| Formula | Symmetry | Case | Functional | Remark | Result |
|---|---|---|---|---|---|
| gas-phase abstraction Co(Me-amd)2 + CH3 → Co(CH3NC(CH2)NCH3)(Me-amd) + CH4 | - | Me-amd: N,N'-dimethylacetamidinate | transition-state theory with Eckart tunneling on PBE0-D3(BJ)//ωB97X-D3(BJ) | not checked against measurements | log10(k∞/cm³ molecule⁻¹ s⁻¹) at 100 °C -16.3; log10(k∞/cm³ molecule⁻¹ s⁻¹) at 200 °C -15.7; log10(k∞/cm³ molecule⁻¹ s⁻¹) at 300 °C -15.2; log10(k∞/cm³ molecule⁻¹ s⁻¹) at 400 °C -14.8 |
| amorphous multicomponent oxide with In, Ga and Zn cations in a mole ratio of 1:3:6 | - | In atom (bonded to 4 O; 3.60 Å from the defect) at an O vacancy with one H 3.6 Å away (charge -1; as H on metal; the missing O was bonded to 4 Zn; the metals nearest to the vacant site are Zn at 1.6 Å, In at 1.6 Å, Zn at 1.9 Å, Zn at 3.3 Å and Zn at 3.5 Å) | HSE06 on r2SCAN geometries | such values missed their lab check, which had only other elements; a learned potential made the glass; metals trap two of the electrons, and in HSE06 such forms are almost never as stable as charge +1; the sign means little, as η is near 1 | ¹¹⁵In C_Q 266 MHz |
| InP | - | indium-on-phosphorus antisite (In_P), net magnetization 1 μB (q = -1), 0 μB (q = -2) | r²SCAN | one charge would lose its carrier to a band | ΔQ (-1/-2) 3.22 amu^½ Å; maximum atomic displacement between charge states -1 and -2 0.13 Å |
| wurtzite GaN | P63mc | Be on Ga's site next to a vacancy of N, charge +2, atom: Be with 3 N at 1.69 to 1.70 Å, part of the defect | r²SCAN | - | ground-state Bader charge of Be 1.69 e |
| reaction Mo(PhEt)2* → Mo(PhEt)* + PhEt* on Mo(321) | - | PhEt: ethylbenzene | r2SCAN+rVV10//rev-vdW-DF2 | the same calculation in rev-vdW-DF2 missed its lab check; an adsorbate's ring lies on the surface, and has nearly left its metal; the barrier may be too low, as DFT didn't follow the whole path | activation energy from the adsorbed reactant 0.38 eV |
| hydroxylated α-Al2O3(0001), with 15.3 bridging OH per nm² | - | reaction O-H* + AlMe3 → O-AlMe2* + CH4 (first ligand exchange), 1.37 nm² cell | r2SCAN+rVV10 | not checked against measurements | ΔE_rxn from the separated reactants to the separated products, at the most favourable site found -2.67 eV |
| hydroxyl-covered monoclinic ZrO₂(1̄11) with a bridging OH density of 4.5 × 10¹⁴ cm⁻² | - | C atom (bonded to 3 H and C) of intact adsorbed butanal, 0.75 nm⁻² coverage | HSE06 ΔSCF on r2SCAN+rVV10 geometries | its lab check passed, but had no case like this; a bond of the surface opens | EB(C 1s) (adsorbate-free surface E_vac = 0, calibrated to one experimental line) 289.97 eV |
| bare 4H-polytype SiC(112̄0) | - | C atom (bonded to 3 H and Si; one of 3 alike) of intact adsorbed SiMe3(NMe2), 0.93 nm⁻² coverage | PBEsol ΔSCF on r2SCAN+rVV10 geometries | not checked against measurements; at best metastable, as a reacted form is lower | C 1s core-level shift relative to C bonded to 3 H and one Si in gas-phase SiMe3(NMe2) 0.20 eV |
| O vacancy close to the o-HfO₂(100)/a-Al₂O₃ heterointerface | - | 5.8 Å into the orthorhombic HfO2 from interface 2, at a site bonded to 3 Hf, Fermi level at the VBM of orthorhombic HfO2, against O2 molecules | HISS | one site in one model; not checked against measurements | defect formation energy E_f for q = +2 -2.07 eV; defect formation energy E_f for q = +1 2.22 eV; defect formation energy E_f for q = 0 7.01 eV; defect formation energy E_f for q = -1 13.22 eV; defect formation energy E_f for q = -2 19.35 eV |
| wurtzite ZnO | P63mc | Tc on Zn's site, net spin 2 μB at charge +3 and 1 μB at charge +2 | DD-r2SCAN | the spin is unsure | E(3+/2+) - E_VBM 1.74 eV; E_CBM - E(3+/2+) 1.61 eV |
| In_Hf defect near the interface between amorphous HfO₂ and the amorphous InGa₃Zn₂O₈ beneath it | - | distance to interface 2 = 0.6 Å, in a-HfO₂, O coordination number 6 | TASK | one site in one model; includes a wider rearrangement of the stack; involves a charge at which the stack's own anions bond to each other; not converged with the cell's size; the same calculation in HSE06 missed its lab check | (+1/-1) charge transition level above the VBM of amorphous InGa₃Zn₂O₈ 0.69 eV |
| CuAl₂ | I4/mcm | vacancy-mediated migration of niobium, on the Al sublattice, in a pair with one Al vacancy | optB86b-vdW on r2SCAN geometries | not checked against measurements; activation energies built on it missed their lab check | migration energy in the (110) plane 1.53 eV; upper bound on the 3D migration barrier 2.94 eV; E_saddle,max (solute hops) − E_min (solute–vacancy pair) 1.48 eV |
| bond scission in Mo(NH₂)(CO)₄* to give Mo(NH₂)(CO)₃* and CO* on a β-Mo₂N(001) slab terminated by Mo and N atoms | - | - | RPBE//rev-vdW-DF2 | a ligand is bound by another atom than usual; the barrier may be far too high, as the path may not begin at the reactant's lowest pose | activation energy from the adsorbed reactant 0.42 eV |
| InGaZnO₄ (amorphous, bare surface) | - | C atom (in C2H6N; bonded to 3 H and N; one of 2 alike) of reacted ZrCp(NMe2)3 (split into C9H17N2Zr (on O and Zn) and C2H6N (on Ga)), 0.86 nm⁻² coverage | r2SCAN ΔSCF on r2SCAN+rVV10 geometries | not checked against measurements; one small patch, and a learned potential made the glass; other products may be lower | C 1s binding energy shift with respect to C bound to 3 H and one N in gas-phase CpZr(NMe2)3 0.28 eV |
| (111) surface of CdF₂ | - | reaction Cd* + 2 F* + 2 HI(g) → Cd vacancy + CdI2(g) + 2 HF(g) at a top Cd atom (originally bonded to 7 F), 1.50 nm^2 surface supercell | ωB97M-V//r2SCAN+rVV10 | r2SCAN+rVV10 missed its lab check on which materials etch | overall ΔE per removed atom 2.14 eV |
| gas-phase abstraction Rh(cod)Cp + F → Rh(cyclo[CH2CH2CHCHCH2CHCHCH])Cp + HF | - | cod: 1,5-cyclooctadiene | r2SCAN-D4//ωB97X-D3(BJ) | the same calculation in ωB97M-V missed its lab check on activation energies | Δ‡H at 298 K (doublet PES, referenced to separated reactants) -159.6 kJ/mol |
| amorphous In-Zn oxide (In:Zn = 5:1) | - | O atom (bonded to 3 In; 3.22 Å from the defect) at an O vacancy holding two H (charge +2; as one H on metal and a hydroxyl; the missing O was bonded to 2 In and 1 Zn; nearest metals Zn at 1.8 Å, In at 2.2 Å, In at 2.5 Å, In at 3.4 Å and In at 3.4 Å) | r²SCAN | not checked against measurements; a learned potential made the glass; without the cell's charged background, about 0.2 eV higher per unit of positive charge; with the core hole its sign may differ | initial-state contribution to the O 1s binding energy shift from the average over O atoms in the defect-free film 0.07 eV; initial-state ΔBE(O 1s) vs. the same atom without the defect 0.03 eV |
| TaCl on Al₃Ta(110) with Al termination and an I precoverage of 2.9 per nm² | - | cell cross-section 1.4 nm^2 | rev-vdW-DF2 | an adsorbed state may be short-lived | shortest adsorbate-surface Ta-Ta bond length 2.66 Å; d(Ta_ads–Al_surf), shortest 2.71 Å; adsorbate Ta–Cl bond length 2.37 Å |
| F on O's site in amorphous In-Ga-Zn oxide (In:Ga:Zn = 2:1:3) | - | at an O site originally bonded to Zn at 1.89 Å, In at 2.05 Å, In at 2.12 Å | r²SCAN | a learned potential made the glass; not checked against measurements; one site in one model | Fermi level, counted upwards from the conduction band minimum, at which the ion takes two electrons and parts into a neutral O vacancy and a distant ion (charge +1) 1.13 eV |
| F-covered Ge(110) with one adatom bound to each topmost Ge | - | etch step (*Ge)(*GeF)2GeF + HCl(g) → (*Ge)(*GeF)GeClF + *GeHF (HCl breaking the Ge-Ge chain bond), supercell cross-section 1.36 nm² | r2SCAN+rVV10 | its k-points omit Γ, so the gap may be too wide | E_HOMO − E_vac of the slab before reaction -7.59 eV; pre-reaction lowest unoccupied energy level of the slab with respect to vacuum -5.52 eV |
| A-type La₂O₃ | - | carbon replacing oxygen (C_O), total magnetic moment 1 μB for q = +3 and 2 μB for q = +2, metastable configuration at q = +3 | HSE | one charge is never the lowest (negative U); the host also self-traps holes; such values missed their lab check | luminescence band width at 0 K for capture of a hole by the defect with charge +2 0.48 eV |
| bare MgO(100) | - | C atom (in C4F5; bonded to 2 C and F; C-C 1.33 to 1.40 Å, C-F 1.44 Å) of reacted hexafluorobutadiene (split into C4F5 (on Mg and O) and F (on Mg)), coverage 0.71 per nm² | PBEsol ΔSCF on r2SCAN+rVV10 geometries | its lab check passed, but had no case like this; other products may be lower | EB(C 1s) (adsorbate-free surface E_vac = 0, calibrated to one experimental line) 291.70 eV |
| Cu₂O | Pn3̄m | hydrogen interstitial next to chlorine replacing oxygen (Hᵢ–Cl_O), charge -2, C1 symmetry, local vibrational mode: the highest of 3, mainly a stretch of Cu-H | r²SCAN | the structure may be metastable in r2SCAN | fraction of the mode's kinetic energy localized on the defect's H atom 0.99; angle of the mode eigenvector to a ⟨111⟩ axis at the defect's hydrogen atom 20 deg |
| SiH3OC(CH3)(CHC(CH3)(O)) adsorbed on Ni/Si-terminated NiSi(010) (axes b < a < c) | - | - | RPBE//rev-vdW-DF2 | the same calculation in rev-vdW-DF2 missed its lab check; a lower, chelated state may have been missed | binding energy to the surface (negative if bound) -1.01 eV; formation energy relative to CH₄(g), H₂O(g), SiH₄(g) and H₂(g) 5.19 eV |